Simulation summary

Ni3Bi2 [P-3m1, trigonal] / r²SCAN+rVV10 / interband ε2 (3 eV): 10 / interband ε2 (5 eV): 6.2
AgS2IO8 [C2/m, monoclinic] / r²SCAN+rVV10 / mean Bader charge (Ag): 0.80 e / mean Bader charge (S): 4.00 e / mean Bader charge (I): 1.74 e / mean Bader charge (O): -1.32 e
BaGaBi2 [C2/c, monoclinic] / r²SCAN+rVV10 / states at the Fermi level per eV per atom of its element (Ba 5d): 0.36 / states at the Fermi level per eV per atom of its element (Ga 4s): 0.093 / states at the Fermi level per eV per atom of its element (Ga 4p): 0.18 / states at the Fermi level per eV per atom of its element (Bi 6s): 0.030 / states at the Fermi level per eV per atom of its element (Bi 6p): 0.48
Tl3SeF [P21/m] / r²SCAN+rVV10 / field gradient Vzz (Se): 7.67 ×10²¹ V/m² / field gradient's asymmetry (Se): 0.22 / field gradient Vzz (F): 2.09 ×10²¹ V/m² / field gradient's asymmetry (F): 0.78
Ba2NiIrIn4 [Amm2] / r²SCAN / bulk modulus: 49 GPa
La2AgAuGe2 [P3m1, trigonal] / r²SCAN / mean Bader charge (La): 1.61 e / mean Bader charge (Ag): -0.57 e / mean Bader charge (Au): -1.04 e / mean Bader charge (Ge): -0.81 e
C13H7F6N5 [C2/c] / r²SCAN+rVV10 / nearest neighbours (C–H): 1.08 Å / nearest neighbours (C–N): 1.33 Å / nearest neighbours (C–F): 1.34 Å / nearest neighbours (N–N): 1.35 Å
WMn4Al3 [P4/mmm] / r²SCAN / unscreened plasma energy of free electrons: 2.94 eV / least unscreened plasma energy over polarisations: 0.50 eV / lowest plasmon: 21.05 eV / sunlight absorbed by an opaque piece: 45 % / daylight through a 10 nm film: 21 % / width of hyperbolic range: 0.07 eV
C19H18O [Cc, monoclinic] / r²SCAN+rVV10 / volume: 9 Å³ per atom
ScIrPt2 [P4/mmm, tetragonal] / r²SCAN (remark: metallic, and in good metals electrons carry most of the heat) / bulk over shear modulus: 1.85 / longitudinal sound speed: 4.90 km/s / transverse sound speed: 2.75 km/s / mean sound speed: 3.06 km/s / Debye temperature: 365 K / minimum lattice thermal conductivity: 0.93 W/(m K)
K14ZnGe16 [Pmn2_1, orthorhombic] / r²SCAN / field gradient Vzz (Zn): -8.46 ×10²¹ V/m² / field gradient's asymmetry (Zn): 0.32 / quadrupole coupling size (Zn): 25.0 MHz / highest NQR line (Zn): 7.34 MHz
Cs2MnI2Br4 [I4/mmm, tetragonal] / r²SCAN+U+rVV10 / mean electron mass: 0.42 electron masses